## Li4HgP2 in R-3m, rhombohedral
an optimally tuned hybrid (PBE-based) results
tuned short-range exact-exchange admixture: 28.3 %
Wannier spread Ω of the orbital used for tuning: 3.25 Å²

## ordered PbZr0.5Ti0.5O3 in I4mm, tetragonal
an optimally tuned hybrid (PBE-based) results
tuned short-range exact-exchange admixture: 19.5 %
Wannier spread Ω of the orbital used for tuning: 1.87 Å²

## Rb2Se3 in Cmc2_1, orthorhombic
an optimally tuned hybrid (PBE-based) results
tuned short-range exact-exchange admixture: 37.5 %
Wannier spread Ω of the orbital used for tuning: 4.29 Å²

## Li2HfN2 in P-3m1, trigonal
an optimally tuned hybrid (PBE-based) results
tuned short-range exact-exchange admixture: 19.4 %
Wannier spread Ω of the orbital used for tuning: 1.75 Å²

## HgAs2O6 in P6_3/mcm, hexagonal
an optimally tuned hybrid (PBE-based) results
tuned short-range exact-exchange admixture: 25.4 %
Wannier spread Ω of the orbital used for tuning: 0.91 Å²

## ZnGa2GeN4 in P-42m
an optimally tuned hybrid (PBE-based) results
tuned short-range exact-exchange admixture: 21.3 %
Wannier spread Ω of the orbital used for tuning: 1.48 Å²

## Ra2LuSbO6 in Fm-3m, cubic
an optimally tuned hybrid (PBE-based) results
tuned short-range exact-exchange admixture: 24.8 %
Wannier spread Ω of the orbital used for tuning: 1.46 Å²

## LiBeAs in P4/nmm, tetragonal
an optimally tuned hybrid (PBE-based) results
tuned short-range exact-exchange admixture: 26.8 %
Wannier spread Ω of the orbital used for tuning: 3.17 Å²

## Zn3TeO6 in R3, rhombohedral
an optimally tuned hybrid (PBE-based) results
tuned short-range exact-exchange admixture: 25.2 %
Wannier spread Ω of the orbital used for tuning: 0.90 Å²

## La4O4Se3 in Amm2, orthorhombic
an optimally tuned hybrid (PBE-based) results
tuned short-range exact-exchange admixture: 29.9 %
Wannier spread Ω of the orbital used for tuning: 2.66 Å²

## GaGeSe in R-3m, rhombohedral
an optimally tuned hybrid (PBE-based) results
tuned short-range exact-exchange admixture: 26.4 %
Wannier spread Ω of the orbital used for tuning: 2.36 Å²

## CuAu-ordered In0.5Ga0.5P in P-4m2, tetragonal
an optimally tuned hybrid (PBE-based) results
tuned short-range exact-exchange admixture: 22.2 %
Wannier spread Ω of the orbital used for tuning: 3.29 Å²

## BiSeBr in P3m1, trigonal
an optimally tuned hybrid (PBE-based) results
tuned short-range exact-exchange admixture: 22.7 %
Wannier spread Ω of the orbital used for tuning: 3.78 Å²

## CaLa2GeCl4 in P-3m1
an optimally tuned hybrid (PBE-based) results
tuned short-range exact-exchange admixture: 13.8 %
Wannier spread Ω of the orbital used for tuning: 6.67 Å²

## PbTiF6 in F-43m, cubic
an optimally tuned hybrid (PBE-based) results
tuned short-range exact-exchange admixture: 38.5 %
Wannier spread Ω of the orbital used for tuning: 0.61 Å²

## ordered CsBr1.5Cl1.5 in Pmc2_1, orthorhombic
an optimally tuned hybrid (PBE-based) results
tuned short-range exact-exchange admixture: 43.2 %
Wannier spread Ω of the orbital used for tuning: 7.67 Å²